formula & symmetry & case & method & electron affinity [eV] \\
\hline
Cd$_5$S$_3$Se$_2$(11$\bar{2}$0) surface & R3m & 8.5 Å film & PBE & 4.37 \\